Simulation summary

Ca₃MgC₆ (space group #6)
functional: Hartree-Fock
elastic Debye temperature: 417.1 K

CaAgNi4 (space group I-4m2)
functional: DFT (PBEsol)
bulk modulus: 138 GPa

melilite-type Sr₂ZnSi₂O₇, point defect In_Zn, 1-in-4 replacement
functional: r2SCAN+D3(BJ)-ATM
net spin moment of the cell: 1 μB
largest spin moment on one atom: 0.164 μB

Bi₃PS₃ (space group #11), (010) surface, thickness t = 8.1 Å
functional: N12-SX
calculated smallest direct gap: 1.248 eV